Calculated properties

## In2AlSb3 (P1), Si substituting for Sb (next to 3 Al, 1 In and 2 Sb), 1 in 18
DFT-HSE06 results
density of states within about 0.4 eV of the Fermi level: 0.333 states/eV per atom

## HfRhAs (Pnma), Si substitutional on As, 1 in 8
DFT-HSE06 results
density of states within about 0.4 eV of the Fermi level: 0.251 states/eV per atom

## Hf6TiN7 (R-3), neutral N vacancy (next to 5 Hf and 1 Ti), 28-atom cell
DFT-r2SCAN results
density of states within about 0.4 eV of the Fermi level: 0.352 states/eV per atom

## LaZr4Se8 (R-3m), Ti substituting for Zr (site 2 of 2), 1 in 16
DFT-r2SCAN results
density of states within about 0.4 eV of the Fermi level: 0.449 states/eV per atom